Relaxed structures from a DFT study of an O vacancy near the interface of Al2SiO5 on GaN(0001)

They can include metastable forms and reference structures, such as a clean host or a free molecule. Learned potentials proposed many of the starting structures, and made any amorphous part.

A periodic cell (Al60Ga150H8N150O151Si30), relaxed in HSE06:
549
Lattice="11.037 11.47 0 -11.92 11.47 0 0.5053 -0.5656 23.5528" pbc="T T T"
N 1 10.141 0.046
N -8.343 12.403 0.038
N 3.141 12.401 0.044
N 0.449 1.675 0.072
N 2.678 3.964 0.081
N -3.428 5.561 0.108
N -1.198 7.851 0.083
N -4.252 8.61 0.055
N 7.233 8.603 0.067
N -10.494 10.149 0.057
N -2.1 10.877 0.086
N 9.37 10.874 0.095
N 0.024 13.139 0.076
N 2.245 15.449 0.103
N -3.857 17.026 0.084
N -1.643 19.321 0.078
Ga 3.63 7.538 0.513
Ga -3.461 12.204 0.5
Ga 8.004 12.192 0.523
Ga -6.544 12.969 0.499
Ga 4.936 12.966 0.515
Ga -4.363 15.207 0.544
Ga 3.178 19.02 0.538
Ga -0.812 3.018 0.65
Ga 1.404 5.307 0.612
Ga -1.619 6.01 0.62
Ga -4.802 6.837 0.64
Ga -5.639 9.84 0.564
Ga 5.838 9.831 0.564
Ga -8.67 10.566 0.6
Ga 2.824 10.556 0.588
Ga -1.242 14.485 0.64
Ga 7.11 15.21 0.572
Ga -7.432 15.987 0.581
Ga 4.052 15.999 0.603
Ga 0.964 16.779 0.637
Ga -2.052 17.476 0.615
Ga -5.239 18.294 0.628
Ga 0.592 8.332 0.653
Ga -2.551 9.087 0.726
Ga -11.823 11.389 0.729
Ga -0.331 11.38 0.721
Ga -9.691 13.668 0.693
Ga 1.8 13.672 0.699
Ga 0.137 19.812 0.669
Ga -2.99 20.553 0.738
N -3.891 3.744 2.533
N -7.87 7.572 2.539
N 3.614 7.564 2.521
N -5.638 9.89 2.53
N 5.842 9.883 2.532
N -3.453 12.167 2.48
N 8.023 12.159 2.499
N -6.528 12.922 2.481
N 4.952 12.919 2.492
N -4.329 15.214 2.514
N -0.798 2.986 2.596
N 1.421 5.299 2.569
N -1.661 6.044 2.575
N -4.767 6.818 2.593
N 0.562 8.337 2.586
N -2.538 9.107 2.641
N -8.726 10.627 2.563
N 2.759 10.621 2.553
N -11.831 11.385 2.645
N -0.346 11.384 2.636
N -9.634 13.667 2.616
N 1.849 13.67 2.622
N -1.237 14.458 2.589
N -7.417 15.971 2.552
N 4.061 15.977 2.569
N 0.979 16.774 2.591
N -2.1 17.514 2.574
N -5.205 18.281 2.586
N 0.115 19.812 2.601
N -2.978 20.573 2.651
Ga -2.575 2.472 3.179
Ga 2.743 4.004 3.189
Ga -0.339 4.773 3.207
Ga -3.442 5.532 3.183
Ga -6.544 6.299 3.179
Ga 4.938 6.292 3.168
Ga 1.885 7.064 3.22
Ga -1.207 7.822 3.222
Ga -4.33 8.602 3.203
Ga 7.149 8.595 3.206
Ga -7.404 9.348 3.179
Ga 4.077 9.338 3.172
Ga -10.478 10.124 3.242
Ga 1.006 10.119 3.228
Ga -2.131 10.906 3.217
Ga 9.345 10.901 3.235
Ga -5.208 11.664 3.169
Ga 6.266 11.657 3.178
Ga -8.28 12.404 3.2
Ga 3.199 12.398 3.198
Ga 0.082 13.179 3.245
Ga -3.014 13.946 3.172
Ga -6.092 14.705 3.162
Ga 5.382 14.703 3.173
Ga 2.301 15.475 3.202
Ga -0.782 16.243 3.216
Ga -3.88 17 3.181
Ga 1.439 18.541 3.239
Ga -1.65 19.29 3.238
Ga 0.522 1.709 3.251
N -2.558 2.466 5.134
N 2.744 3.994 5.148
N -3.438 5.528 5.138
N -6.538 6.298 5.138
N 4.947 6.293 5.131
N -7.407 9.359 5.145
N 4.074 9.351 5.138
N -5.198 11.658 5.133
N 6.276 11.654 5.14
N -2.996 13.941 5.13
N -6.085 14.707 5.124
N 5.387 14.704 5.13
N -3.871 17 5.141
N 0.539 1.701 5.196
N -0.333 4.761 5.151
N 1.872 7.063 5.166
N -1.211 7.834 5.167
N -4.328 8.601 5.153
N 7.156 8.597 5.16
N -10.488 10.13 5.189
N 0.992 10.128 5.174
N -2.114 10.902 5.16
N 9.363 10.894 5.179
N -8.286 12.411 5.161
N 3.19 12.407 5.155
N 0.097 13.176 5.19
N 2.3 15.465 5.161
N -0.777 16.237 5.163
N 1.429 18.541 5.186
N -1.651 19.305 5.185
Ga 0.094 -0.083 5.829
Ga 2.311 2.22 5.809
Ga -0.794 2.982 5.779
Ga -3.885 3.739 5.763
Ga 4.508 4.514 5.77
Ga 1.433 5.275 5.784
Ga -1.663 6.037 5.755
Ga -4.773 6.807 5.761
Ga 6.708 6.804 5.766
Ga -7.835 7.58 5.803
Ga 3.642 7.569 5.792
Ga 0.561 8.345 5.803
Ga -2.557 9.109 5.77
Ga 8.922 9.103 5.798
Ga -5.651 9.874 5.789
Ga 5.829 9.867 5.789
Ga -8.719 10.627 5.819
Ga 2.761 10.623 5.808
Ga -0.345 11.388 5.811
Ga -3.435 12.168 5.789
Ga 8.039 12.164 5.796
Ga -6.522 12.933 5.779
Ga 4.948 12.928 5.781
Ga 1.87 13.683 5.81
Ga -1.232 14.454 5.784
Ga -4.32 15.214 5.765
Ga 4.067 15.987 5.773
Ga 0.99 16.75 5.795
Ga -2.103 17.513 5.778
Ga 0.116 19.821 5.827
N -0.785 2.979 7.727
N -3.882 3.731 7.715
N 4.502 4.513 7.727
N 1.438 5.276 7.73
N -1.651 6.031 7.692
N -4.776 6.803 7.71
N 6.707 6.801 7.719
N 3.643 7.561 7.74
N -2.555 9.108 7.716
N -5.653 9.874 7.746
N 5.828 9.869 7.744
N -3.417 12.165 7.741
N 8.054 12.161 7.746
N -6.521 12.94 7.731
N 4.94 12.935 7.73
N -1.221 14.455 7.736
N -4.312 15.21 7.721
N 4.063 15.988 7.726
N 0.998 16.756 7.744
N -2.085 17.517 7.722
N 0.088 -0.088 7.792
N 2.308 2.218 7.783
N -7.829 7.581 7.752
N 0.573 8.361 7.751
N 8.929 9.098 7.753
N -8.721 10.628 7.786
N 2.76 10.62 7.769
N -0.349 11.386 7.771
N 1.868 13.678 7.782
N 0.132 19.842 7.781
Ga -0.323 4.761 8.338
Ga -3.431 5.533 8.286
Ga -1.213 7.828 8.296
Ga -4.319 8.583 8.347
Ga -5.191 11.663 8.343
Ga 6.273 11.667 8.344
Ga -3.865 17.011 8.308
Ga 0.521 1.706 8.383
Ga -2.542 2.479 8.368
Ga 2.751 4.02 8.404
Ga -6.534 6.288 8.397
Ga 4.948 6.283 8.395
Ga 1.882 7.055 8.378
Ga 7.154 8.582 8.367
Ga -7.405 9.344 8.444
Ga 4.071 9.326 8.418
Ga 0.997 10.148 8.429
Ga -2.117 10.87 8.402
Ga 9.349 10.873 8.421
Ga -8.27 12.409 8.394
Ga 3.202 12.392 8.411
Ga 0.084 13.173 8.385
Ga -2.978 13.95 8.373
Ga -6.089 14.731 8.36
Ga 5.379 14.72 8.361
Ga 2.313 15.482 8.388
Ga -0.763 16.237 8.353
Ga 1.451 18.541 8.387
Ga -1.64 19.305 8.358
Ga -10.481 10.155 8.464
N -3.411 5.541 10.209
N -1.191 7.813 10.206
N -3.836 17.022 10.235
N 0.504 1.703 10.344
N -2.525 2.495 10.329
N -0.308 4.752 10.28
N 1.87 7.051 10.315
N -4.322 8.564 10.286
N 7.145 8.566 10.313
N -5.18 11.68 10.276
N 6.27 11.695 10.268
N -2.958 13.959 10.34
N 5.371 14.735 10.312
N -6.088 14.752 10.314
N -0.742 16.233 10.304
N 1.462 18.544 10.32
N -1.596 19.296 10.295
N 2.734 4.025 10.39
N -6.541 6.265 10.357
N 4.946 6.255 10.353
N -7.401 9.327 10.419
N 4.073 9.286 10.371
N 0.991 10.185 10.418
N -2.14 10.854 10.381
N 9.312 10.862 10.404
N -8.252 12.418 10.359
N 3.202 12.38 10.39
N 0.068 13.17 10.351
N 2.302 15.483 10.356
N -10.481 10.204 10.475
Ga -3.879 3.792 10.839
Ga -1.64 6.051 10.782
Ga 0.543 8.344 10.847
Ga -2.077 17.522 10.839
Ga 2.285 2.209 10.858
Ga -4.754 6.776 10.869
Ga 6.721 6.772 10.9
Ga -5.605 9.874 10.914
Ga 5.841 9.882 10.903
Ga -3.44 12.169 10.945
Ga -6.471 12.942 10.895
Ga 4.967 12.936 10.944
Ga 1.852 13.681 10.876
Ga -4.302 15.271 10.862
Ga 1.001 16.788 10.947
Ga 0.154 19.824 10.933
Ga 0.011 -0.049 11.036
Ga -0.773 3.019 10.979
Ga 1.395 5.311 11.01
Ga -2.544 9.007 10.966
Ga 8.917 9.021 10.997
Ga -0.405 11.403 11.025
Ga 7.997 12.192 10.952
Ga -1.204 14.487 10.978
Ga 4.059 15.98 11.045
Ga 4.501 4.513 11.056
Ga -7.834 7.532 11.111
Ga 3.616 7.506 11.081
Ga -8.653 10.644 11.116
Ga 2.807 10.572 11.096
H -2.341 8.66 12.449
H -2.883 20.095 12.476
O -1.681 5.727 12.603
O 0.594 8.341 12.64
O -5.323 10.198 12.644
O 5.96 10.372 12.614
O 2.274 2.001 12.722
O -3.91 3.83 12.696
O -4.628 6.395 12.654
O 1.789 13.582 12.735
O -4.268 15.266 12.715
O -2.108 17.158 12.678
O -5.082 17.816 12.68
O 0.582 19.806 12.729
O 3.522 6.95 12.817
O -3.5 12.464 12.834
O 7.896 12.566 12.821
O -6.348 13.235 12.772
O 5.016 13.295 12.811
O 0.759 16.992 12.843
O -0.385 0.378 12.888
O -0.357 3.151 12.871
O 1.104 5.406 12.92
O 3.208 10.303 12.874
O -8.142 10.797 12.903
O -0.778 11.828 12.899
O -0.788 14.655 12.889
O 3.7 15.633 12.915
O 3.149 18.592 12.899
O 4.209 4.037 12.98
Al -3.242 5.413 13.426
Al -7.973 13.702 13.421
Al -4.695 13.683 13.403
Al 6.673 13.737 13.429
Al 0.627 1.775 13.511
Al 0.191 13.263 13.521
Al -0.755 16.346 13.476
Al -3.687 16.905 13.508
Al -0.503 4.811 13.583
Al 3.408 13.672 13.6
Al 1.752 18.148 13.804
Al 2.34 6.295 13.85
Al -2.339 11.562 13.871
Al 9.066 11.665 13.854
O 8.143 10.099 13.96
O -3.15 9.925 14.054
Si -4.859 9.95 14.126
Si 6.455 10.068 14.079
Si 0.631 8.674 14.162
Si 0.18 20.392 14.174
Al -5.11 6.962 14.276
Al 6.36 7.008 14.284
Si 2.827 10.719 14.368
Si -8.558 10.971 14.43
O -1.369 20.426 14.449
O 1.291 10.106 14.509
O -10.05 10.291 14.503
Si 3.817 16.197 14.454
O -2.289 4.428 14.614
Si 4.467 4.427 14.632
O -3.334 6.898 14.608
O 5.944 8.628 14.568
O 2.975 12.29 14.565
O -3.771 18.534 14.571
O -5.441 8.568 14.693
Al 8.879 8.654 14.795
O -8.281 12.593 14.767
O 5.121 17.002 14.837
O 5.562 5.562 14.859
O 1.514 7.474 14.936
O -0.77 8.302 14.886
O -3.095 16.028 14.914
Al -2.521 8.427 14.953
O 0.789 19.096 15.042
O 2.981 5.116 15.117
O -4.536 13.81 15.075
O 6.708 13.962 15.101
O 3.599 14.684 15.126
O 2.517 16.989 15.114
O 0.903 1.7 15.158
O -5.234 11.084 15.18
O 6.067 11.176 15.163
O 0.362 13.202 15.198
O -0.678 16.856 15.214
O -0.238 5.384 15.393
O 9.261 12.275 15.416
O -2.071 12.047 15.478
O 3.56 10.272 15.832
O -7.83 10.418 15.828
Si -2.061 16.357 16.039
Si -1.713 4.83 16.051
Al 0.337 6.895 16.243
O 8.592 9.244 16.361
Al -7.874 13.686 16.367
Al -0.319 18.375 16.387
O -2.817 9.118 16.475
Al -6.152 11.005 16.641
Al 5.179 11.099 16.635
Al 0.635 12.278 16.569
Si -4.998 13.878 16.56
Si 6.252 13.923 16.597
O -6.324 12.897 16.749
Al 1.269 1.308 16.757
O 4.876 13.012 16.819
Al 3.177 13.916 16.78
O -1.49 3.461 16.919
Al 2.565 4.699 16.886
O -2.147 6.068 16.949
O 0.784 10.567 16.941
O -1.701 15.054 16.92
O -2.141 17.747 16.93
O -10.585 10.931 17.019
Al 9.024 12.697 17.01
O 1.354 15.01 17.029
Al 2.319 16.577 17.001
Al -2.366 12.472 17.06
O 1.442 3.326 17.159
O -5.266 15.305 17.192
O -0.666 19.87 17.221
O 1.589 6.117 17.311
O 2.264 12.458 17.281
O -8.956 12.623 17.285
O 6.194 15.363 17.268
Al 2.686 10.631 17.387
Al -8.741 10.799 17.4
O 0.981 17.733 17.414
O 3.999 3.767 17.48
O -0.169 8.033 17.471
O -3.961 13.063 17.573
O 7.338 13.068 17.553
O -4.895 6.796 17.747
O 4.038 6.77 17.656
Al -0.191 14.736 17.748
O 3.591 15.41 17.73
O 3.378 18.116 17.733
O 6.802 6.798 17.802
Si 8.157 9.684 17.793
O -4.892 10.068 17.792
O 6.55 10.119 17.757
Al -0.071 3.289 17.937
Si -3.309 9.572 17.883
O -0.643 12.817 17.885
Si 0.023 21.098 17.912
O -0.278 1.455 17.976
Si 0.475 9.362 18.013
O -9.408 9.169 18.148
O 2.109 9.03 18.179
O -7.166 10.831 18.193
O 4.244 10.815 18.204
O 8.938 11.172 18.189
Al -3.402 18.245 18.238
Al -3.2 6.658 18.256
O -2.482 11.045 18.268
Al 2.512 7.264 18.374
Si 5.388 6.926 18.545
Al -6.412 15.514 18.497
Al 1.912 18.889 18.452
Si -6.248 6.912 18.577
Al 5.123 15.574 18.617
O 8.539 8.479 18.8
O -3.081 8.345 18.895
Al -6.008 10.064 19.245
O -0.185 10.116 19.245
Al 5.478 10.082 19.227
O -2.975 16.811 19.242
O -0.667 21.702 19.209
O -6.56 8.326 19.329
Al -1.109 11.542 19.313
Al 10.28 11.622 19.274
O -0.525 15.5 19.292
O -0.302 4.219 19.366
O -2.828 5.338 19.409
O 5.078 8.319 19.381
Al -4.376 13.221 19.425
Al 7.056 13.203 19.413
O 5.352 5.536 19.488
O -2.39 2.6 19.552
O -2.759 14.041 19.551
O -5.758 14.27 19.588
O 4.883 17.061 19.587
O 5.712 14.281 19.659
Si -2.115 15.568 19.696
Si -1.88 4.159 19.831
O 2.086 6.913 19.975
O -4.777 11.54 19.965
O 6.681 11.53 19.967
O 1.614 18.483 20.057
O -0.847 0.908 20.924
O -1.225 12.359 20.914
O -6.115 10.041 21.093
O 5.325 10.064 21.105
O 1.368 2.576 21.303
O 2.297 4.721 21.297
O -2.09 7.296 21.342
O -10.211 11.118 21.326
O 1.307 11.098 21.315
O 0.982 14.036 21.333
O -1.81 15.325 21.339
O 1.885 16.205 21.3
O -2.523 18.773 21.318
O -1.477 3.848 21.426
O -5.143 7.491 21.363
O 6.369 7.453 21.373
O 2.908 9.002 21.355
O -8.556 9.098 21.376
O -3.434 9.841 21.359
O 8.013 9.833 21.366
O -4.298 13.442 21.351
O 7.154 13.408 21.384
O 4.138 14.044 21.447
O -7.34 14.097 21.402
Al 0.413 4.25 21.548
Al -5.849 5.88 21.538
Al 5.649 5.852 21.506
O 0.307 6.058 21.483
Si 2.398 6.356 21.453
O 4.043 6.664 21.479
Al 4.616 8.427 21.476
Al -6.891 8.453 21.529
O 0.223 8.66 21.479
Si -4.706 10.805 21.491
Si 6.745 10.801 21.501
Al -2.5 13.638 21.523
Si -5.714 14.403 21.515
Al 0.023 15.703 21.547
O -5.24 15.934 21.478
O 6.196 15.935 21.522
O -0.116 17.523 21.493
Si 1.933 17.839 21.498
O 3.574 18.172 21.524
O -0.216 20.135 21.476
Al -2.105 2.137 21.576
Si 5.755 14.39 21.553
Al -3.56 8.123 21.706
Al 7.928 8.119 21.728
Al 0.787 1.004 21.775
Al 3.014 3.208 21.791
Si -9.972 9.616 21.836
Si 1.523 9.589 21.826
Al 0.398 12.464 21.781
Al 2.598 14.687 21.815
Si -0.604 7.329 21.885
Si -1.04 18.799 21.879
H -2.955 5.001 22.644
H -1.592 10.23 22.623
H 9.875 10.231 22.631
H -7.89 11.835 22.573
H 3.604 11.85 22.579
H -3.382 16.473 22.619
N -4.739 11.135 23.259
N 6.732 11.128 23.274
N 2.312 6.526 23.353
N -2.465 13.409 23.421
N -5.626 14.165 23.417
N 5.851 14.168 23.449
N 1.859 18.003 23.384
N -2.04 1.928 23.461
N 0.196 4.181 23.51
N -6.023 5.728 23.549
N 5.464 5.708 23.528
N 4.628 8.738 23.478
N -6.859 8.752 23.502
N -0.231 15.649 23.513
